DFT results

compound	space group	theory	result
LaFe<sub>2</sub>B<sub>6</sub>	Immm	r²SCAN	volume 9.4 Å³/atom
Eu<sub>3</sub>Si<sub>2</sub>S<sub>8</sub>	R-3c	r²SCAN	site moments (Eu) 6.46 μB
C<sub>20</sub>H<sub>18</sub>Fe<sub>3</sub>N<sub>4</sub>O<sub>18</sub>	P-1	r2SCAN+rVV10	elastic constant (C24) 2.0 GPa; elastic constant (C25) 3.4 GPa; elastic constant (C26) 2.7 GPa; elastic constant (C34) -3.6 GPa; elastic constant (C35) 5.4 GPa; elastic constant (C36) -1.1 GPa
Sc<sub>2</sub>InB<sub>2</sub>	Cmmm	r²SCAN	permittivity at 633 nm (ε1) 2.1; permittivity at 633 nm (ε2) 14
C16H30Al2N2O2	P-1	r2SCAN+rVV10	theoretical least direct gap 2.85 eV
C<sub>15</sub>H<sub>19</sub>NO	P-1	r2SCAN+rVV10 shifted to the HSE06 gap	refractive index at 589 nm (at 18° from a) 1.61; refractive index at 589 nm (at 16° from b) 1.72; refractive index at 589 nm (at 17° from c) 2.14
K2CrCl5·H2O	Pnma	r2SCAN+U	elastic constant (C11) 29.7 GPa; elastic constant (C12) 13.3 GPa; elastic constant (C13) 9.9 GPa; elastic constant (C22) 30.3 GPa; elastic constant (C23) 17.5 GPa; elastic constant (C33) 18.5 GPa
DyHoCF2	P3m1	r²SCAN	mean electron effective mass 0.54 m_e
Y<sub>2</sub>FeAlO<sub>6</sub>	P2<sub>1</sub>/c	r2SCAN+U	hole mass (at 6° from the normal to the ab plane) 8.6 m_e; hole mass (at 6° from a) 17 m_e; hole mass (along b) 20 m_e
Sr<sub>9</sub>Cu<sub>2</sub>Zn<sub>4</sub>O<sub>14</sub>	C2/m	r²SCAN	electron mass (along b) 0.37 m_e; electron mass (at 4° from a) 0.50 m_e; electron mass (at 4° from the normal to the ab plane) 2.1 m_e
Nb<sub>2</sub>Fe<sub>3</sub>Pt	P6<sub>3</sub>/mmc	r²SCAN	colour CIELAB (L*) 81; colour CIELAB (a*) 2; colour CIELAB (b*) 2; colour CIELAB (C*) 3
NiIrSn<sub>2</sub>	Pmma	r²SCAN	states at the Fermi level per eV per atom of its element (Ni 3d) 0.52; states at the Fermi level per eV per atom of its element (Ir 5d) 0.54; states at the Fermi level per eV per atom of its element (Sn 5s) 0.054; states at the Fermi level per eV per atom of its element (Sn 5p) 0.32
Zr3Ni4Bi2Sb2	I-42m	HSE	theoretical least direct gap 1.29 eV; theoretical band gap with spin-orbit coupling 0.73 eV; theoretical least direct gap with spin-orbit coupling 1.12 eV
YPt<sub>4</sub>	Imma	r²SCAN	field gradient Vzz (Y) 1.91 ×10²¹ V/m²; field gradient's asymmetry (Y) 0.59
MgPd<sub>14</sub>Pt	P4/mmm	r²SCAN	formation energy -0.14 eV/atom
Sc<sub>6</sub>CuAg<sub>5</sub>	Immm	r²SCAN	absorption of a small sphere in water (400 to 700 nm) 27 μm²/μm³; absorption of a small sphere in water (700 to 1350 nm) 10 μm²/μm³